Computed values

With DFT (r2SCAN), we obtain for LaFeGe3 (space group I4mm) a theoretical density of 7.13 g cm⁻³, an energy above the lowest-energy combination of other phases of 32 meV atom⁻¹, an energy of cohesion of 4.49 eV/atom and an electronic density of states at the Fermi level N(EF) of 0.32 per eV per atom. Calculations on ZnGa2Ge3Te2 (space group C2) with DFT (r2SCAN) yield an average volume per atom of 26 Å³ per atom. Calculations on a V(O)⁰ center in SrMg₂O₃ (space group Immm) (O-rich growth conditions) with DFT (r2SCAN) yield a formation enthalpy of 6.7 eV. With r²SCAN+rVV10, we obtain for Mg₂Pt₃In (space group Cmmm) a G-modulus of 73 GPa and a Young's modulus of elasticity of 191 GPa. Calculations on an ordered CdTe₀.₇₅Se₀.₂₅(010) slab (space group Pmm2) with DFT (r2SCAN) yield an adsorption energy of intact CH₄ (r²SCAN) of -0.12 eV. Calculations on Zr₆N₅ (space group C2/m) with DFT (r2SCAN) yield a theoretical density of 7.06 g cm⁻³, an energy above the lowest-energy combination of other phases of -1 meV atom⁻¹, an energy of cohesion of 7.07 eV/atom and an electronic density of states at the Fermi level N(EF) of 0.38 per eV per atom. With DD-r²SCANH with spin-orbit coupling, we obtain for BaMg₂Ga₂N₄ (space group Cm) an Eg^dir − Eg (DD-r2SCANH) of 0.00 eV. Calculations on a BaPd₃Si(010) slab (space group Imma) with r²SCAN+rVV10 yield a work function φ of 2.4 eV. With a fit to the RPA's screening (on r²SCAN's bands), we obtain for CaGeSe₂ (space group P2₁/c) an inverse screening length of 1.19 Å⁻¹. With DFT (r2SCAN), we obtain for LaCuCdP₂ (space group P3m1) a magnetization M of 0.0 μ_B/atom. With DFT (r2SCAN), we obtain for HfOsAs (space group F4̄3m) a magnetization M of 0.0 μ_B/atom. Calculations on chalcopyrite silver aluminum ditelluride (carriers: electrons) with HSE06 with spin-orbit coupling where it matters, over all directions yield a CBM effective mass of 0.15 mₑ. With DFT (r2SCAN), we obtain for AgCu₂SbTe₄ (space group I4̄2m) a G-modulus of 18 GPa and a Young's modulus of elasticity of 49 GPa. With DFT (r2SCAN), we obtain for Nb₁₀Ge₆S (space group P3̄1m) a magnetization M of 0.0 μ_B/atom. With DFT (r2SCAN), we obtain for La2Th2C3 (space group R-3m) a surface energy of the most stable facet and termination of 0.44 J m-2 and a Φ (lowest-energy face, lowest-energy termination) of 3.39 eV. With hybrid DFT (HSE06), we obtain for bismuth oxyselenide (space group I4/mmm) a theoretical bandgap energy of 1.1 eV. Calculations on Ca₄ZrN₄ (space group P1̄) with hybrid DFT (HSE06) yield a theoretical minimum direct band gap of 2.27 eV. With HSE06+D3, we obtain for wurtzite-stannite Cu2ZnGeS4 (space group Pmn21) a ΔHf of -0.6 eV/atom. Calculations on Fe₂Co₂Ge (space group R3̄m) with DFT (r2SCAN) yield a bulk elastic modulus of 183 GPa. With DFT (r2SCAN), we obtain for the (100) surface of MnCo5Al6 (space group Cmmm) (remark: on (100), N next to Co and Mn, H to Co) an Ea(NH₃* dissociation, r2SCAN) of 1.22 eV, a r²SCAN barrier height Eb for dissociative chemisorption of gaseous NH₃ of 0.32 eV and a r2SCAN transition-state energy for NH₃ dissociation of 0.32 eV. With DFT (r2SCAN), we obtain for the (331) surface plane of brunogeierite (iron(II) orthogermanate) a work function φ of 4.4 eV. Calculations on Ta2CoB2 (space group Immm) with DFT (r2SCAN) yield an average volume per atom of 11 Å³ per atom. Calculations on K₂HgSnTe₄ (space group I4̄2m) with the study of doping limits (r²SCAN+rVV10, against HSE06's band edges) yield an n-type doping limit below the conduction band minimum of -0.51 eV. Calculations on the (10-14) surface of KScS2 (space group R-3m) with r²SCAN+rVV10 yield a depth of the conduction band minimum below the vacuum level in semilocal DFT of 2.82 eV and an ionisation potential from a semi-local functional of 4.91 eV. Calculations on the (110) surface of Cu3NbTe2Se2 (space group Cmm2) with RPBE (remark: relaxed again to a volume 12% larger than its try's) yield a RPBE ΔE_ads(*C) of 4.27 eV. With DFT (r2SCAN), we obtain for TaPd₇ (space group C2/m) a ΔHf of -0.3 eV/atom. Calculations on dilute-limit Ca incorporation in Hf₃SiC (space group Cmcm) with DFT (r2SCAN) yield a solution energy of Ca of 1.82 eV, an enthalpy of solution of Ca at saturation of 1.97 eV and a change in supercell volume due to one Ca atom of 7.3 Å^3. With r²SCAN+rVV10, we obtain for cubic germanium(II) telluride a theoretical density of 6.33 g cm⁻³, an energy above the lowest-energy combination of other phases of 49 meV atom⁻¹ and an energy of cohesion of 3.30 eV/atom. In the lab, it shows a density of 6.14 g/cm³ (halite). In the lab, GeTe (R3m) shows a cohesive energy of 589 kJ/mol (heats of formation). Calculations on inverse spinel NiFe2O4 (space group Imma) with r²SCAN+U yield a G-modulus of 76 GPa and a Young's modulus of elasticity of 202 GPa. Experimentally, NiFe2O4 (Fd-3m) has a shear modulus of 73.4 GPa (polycrystal, 298 K) and a Young's modulus of 180 GPa. With DFT (r2SCAN), we obtain for TlYW₂O₈ (space group C2/c) a magnetization M of 0.0 μ_B/atom. Calculations on W₃B₂ (space group I4₁/amd) with DFT (r2SCAN) yield a bulk elastic modulus of 350 GPa. Calculations on TiTa₅C₄ (space group C2/m) with DFT (r2SCAN) yield an average volume per atom of 13 Å³ per atom.